InBC [P6̄m2, #187] / GGA-PBEsol / computed band gap: 0.00 eV
MnFeAs (manganese iron arsenide) [P6̄2m, #189] / GGA-PBEsol (remark: doubtful) / density of electronic states g(E) within roughly 0.2 eV on either side of the Fermi level: 0.489 states/eV per atom / spin polarization ratio near the Fermi energy: -34.87 %
NaLi₂CuO₂ (sodium lithium copper oxide) [I4mm, #107] / GGA-PBEsol / effective mass of electrons: 1.20 m0
Ti-Mo-Ru compound TiMo₃Ru₄ [Cmmm, #65] / GGA-PBE / crystal density: 10.43 g/cm³ / nearest-neighbor distance averaged over all atoms: 2.602 Å / lattice parameter a: 6.858 Å / lattice constant b: 11.77 Å / lattice constant c: 2.920 Å / average Mo-site bond length (14 nearest neighbors): 2.886 Å
Ga₂AlP₃ (gallium aluminum phosphide) [I4̄m2, #119], using the Ga₂AlAs₃ cell parameters / r²SCAN / direction-averaged hole mass mh (harmonic mean): 0.233 m0 / shear modulus (VRH average): 49.10 GPa / aggregate Young's modulus Y (VRH): 112.0 GPa / single-crystal elastic constant C11: 123.3 GPa / single-crystal elastic constant C12: 5.72 GPa
Ag-Cu-Ni-Sn compound Ag₃Cu₂NiSn₂ [Pm, #6], (001) plane strained biaxially by +1.5% / GGA-PBE / computed band gap: 0.00 eV
Al8Se5S3 [Pm], +0.8% biaxial strain in the (001) plane / optB88-vdW / direction-averaged hole mass mh (harmonic mean): 0.476 m0
Li2TaPO6 [R3] / r²SCAN (remark: doubtful: it includes the strain energy of another functional's geometry) / heat of formation: -2.54 eV atom⁻¹
xenotime-type LaPO₄ / PBE0+D3(BJ)-ATM / computed band gap: 7.96 eV [lab value: LaPO4 (P21/c): band gap = 8.7 eV]
MgGaAlSe₄ (magnesium gallium aluminum selenide) [I4̄, #82], under 4 GPa pressure / GGA-PBEsol / direction-averaged hole mass mh (harmonic mean): 0.387 m0
ScAlN₂ (scandium aluminum nitride) [R3̄m, #166] / TPSS (remark: without LO-TO splitting) / highest optical phonon frequency at Γ: 679 1/cm
CaZn₃S₄ (calcium zinc sulfide) [Amm2, #38] / GGA-PBE / computed Eg (direct): 1.979 eV
GeSn₂N₄ [I4̄2d, #122], under 4 GPa pressure / HSE06@PBE / computed band gap: 1.64 eV
Hg₃STe₂ [P3m1, #156], ε_[0001] = +1.5%, uniaxial / Stillinger-Weber (force field) / softest optical mode frequency at q = 0 (negative if unstable): 32.81 1/cm
MgCdZn₂O₄ (magnesium cadmium zinc oxide) [P1, #1], P1 configuration, 47% heteroatomic pairs / HSE06@PBE / computed band gap: 2.39 eV
K₂VNbO₆ (potassium vanadium niobium oxide) [Fm3̄m, #225] / HSE / computed Eg (direct): 1.689 eV
SnNbMoSe₆ (tin niobium molybdenum selenide) [P3m1, #156], under 2 GPa pressure / GGA-PBE / density of electronic states g(E) within roughly 0.2 eV on either side of the Fermi level: 0.395 states/eV per atom
CuO₂ (copper oxide) [Fd3̄m, #227] / GGA-PBE / lattice parameter a: 8.293 Å / crystal density: 4.451 g/cm³ / nearest-neighbor distance averaged over all atoms: 1.951 Å
Mg-Ni-Cd-Zn compound Mg₂NiCd₂Zn [F222, #22], ε_[100] = +1%, uniaxial / r²SCAN / longest Cd–neighbour distance in the first coordination sphere: 3.527 Å / average strain perpendicular to the loading direction: -0.322 %
AgAu6Al5 [P3m1] / GGA-PBEsol / crystal density: 11.88 g/cm³ / nearest-neighbor distance averaged over all atoms: 2.665 Å / lattice parameter a: 2.990 Å / lattice constant c: 25.72 Å / average Al-site bond length (12 nearest neighbors): 2.842 Å
CdI2-type MgI2 [P-3m1], -0.8% biaxial strain in the (0001) plane / r²SCAN+D3(BJ) (remark: without LO-TO splitting) / highest optical phonon frequency at Γ: 270 1/cm
VWSi₂ (vanadium tungsten silicide) [Pmmm, #47] / LDA / crystal density: 9.129 g/cm³ / nearest-neighbor distance averaged over all atoms: 2.493 Å / lattice parameter a: 3.173 Å / lattice constant b: 3.847 Å / lattice constant c: 4.336 Å / average W-site bond length (12 nearest neighbors): 2.693 Å
K3TaO8 [I-42m] / r²SCAN+D3(BJ)-ATM (remark: doubtful) / direction-averaged hole mass mh (harmonic mean): 3.792 m0
orthorhombic NiGe [Pnma] / GGA-PBE / density of electronic states g(E) within roughly 0.2 eV on either side of the Fermi level: 0.314 states/eV per atom